Simulation summary

trigonal BaSi2 in P-3m1, La substituting for Ba, 1 in 9 | GGA-PBE | energy of substitution: -0.46 eV
V₂CoSe₄(010) surface in C2/m, No. 12, 5.0 Å film | r²SCAN | D(E) averaged from about 0.2 eV below to about 0.2 eV above EF: 0.291 states/eV per atom | spin polarisation near the Fermi level: 19.67 % | largest atomic spin magnetic moment: 1.645 μ_B